Computed values

According to PBEsol on rescaled r2SCAN geometries, the C-F pair (interstitial C and F off-centre on a vacant Mo site) in Mo (Im-3m) (108-site supercell, 2.32 Å apart, sharing no host neighbours, C beside 5 Mo, F beside 3 Mo) (remark: not checked against measurements; may include binding to the vacancy beside F; the interaction reaches far, so further shells and periodic images may matter) has a binding energy (positive if they attract) of 0.791 eV.
According to r²SCAN, the Co_Cu-N_i pair in copper (No. 225) (108-site supercell, 4.03 Å apart, sharing 1 host neighbour, N beside 6 Cu) (remark: not checked against measurements; a lower filling of the d orbitals may be missing) has a binding energy (positive if they attract) of 0.009 eV.
At the PBEsol on rescaled r2SCAN geometries level, the interstitial-substitutional H-S pair (S on the Ru site) in ruthenium (No. 194) (96-site supercell, 4.29 Å apart, sharing 1 host neighbour, H beside 6 Ru) (remark: not checked against measurements) shows a binding energy (positive if they attract) of -0.003 eV.
According to RPBE on rescaled r2SCAN geometries, the Ru_Rh-O_i pair in rhodium (No. 225) (108-site supercell, 1.91 Å apart, sharing no host neighbours, O beside 3 Rh) (remark: not checked against measurements) has a binding energy (positive if they attract) of 0.138 eV.